According to harmonic transition-state theory on optB88-vdW//rev-vdW-DF2, the splitting of a C6 chain into 2 CCC units (all species adsorbed) on the aluminum-terminated (100) face of RuAl (chain-C6: a chain of bare carbon atoms) (remark: the same calculation in rev-vdW-DF2 missed its lab check on barriers) has a log10 k_fwd (s⁻¹) at 200 °C of -8.0, a log10 k_fwd (s⁻¹) at 300 °C of -4.6, a log10 k_fwd (s⁻¹) at 400 °C of -2.2 and a log10 of the backward rate constant in site⁻¹ s⁻¹ at 300 °C and unit coverages of 6.8. At the harmonic transition-state theory on rev-vdW-DF2 level, the elementary step MoOF2* + * → MoOF* + F* on Mo(110) (remark: this method missed its lab check on barriers) shows a log10 k_fwd (s⁻¹) at 200 °C of 7.6, a log10 k_fwd (s⁻¹) at 300 °C of 8.5, a log10 k_fwd (s⁻¹) at 400 °C of 9.1 and a log10 of the backward rate constant in site⁻¹ s⁻¹ at 300 °C and unit coverages of 5.6. According to harmonic transition-state theory on RPBE//rev-vdW-DF2, the reaction RuO(C6H6)* → RuO* + C6H6* on Ru(0001) has a log10 k_fwd (s⁻¹) at 200 °C of 9.6, a log10 k_fwd (s⁻¹) at 300 °C of 10.2, a log10 k_fwd (s⁻¹) at 400 °C of 10.6 and a log10 of the backward rate constant in site⁻¹ s⁻¹ at 300 °C and unit coverages of 2.8. According to harmonic transition-state theory on optB88-vdW//rev-vdW-DF2, the reaction cyclo[C(CHCH2)CHCHCHCH]* + O* → cyclo[C(CHCH)CHCHCHCH]* + OH* on Ir(211) (remark: the same calculation in rev-vdW-DF2 missed its lab check on barriers) has a log10 of the forward rate constant in s⁻¹ at 200 °C, per site at unit coverages of -3.2, a log10 of the forward rate constant in s⁻¹ at 300 °C, per site at unit coverages of -0.4, a log10 of the forward rate constant in s⁻¹ at 400 °C, per site at unit coverages of 1.6 and a log10 of the backward rate constant in site⁻¹ s⁻¹ at 300 °C and unit coverages of 3.5.